Computed values

Calculations on CuMnSe$_2$ [No. 111] with r2SCAN yield a minimum Cu–Se interatomic distance of 2.41 Å and a minimum Mn–Se interatomic distance of 2.47 Å.

Calculations on Nb$_3$V$_2$Mo$_3$ [No. 71] with r2SCAN yield a minimum V–Mo interatomic distance of 2.56 Å, a minimum Nb–V interatomic distance of 2.72 Å and a minimum Nb–Mo interatomic distance of 2.77 Å.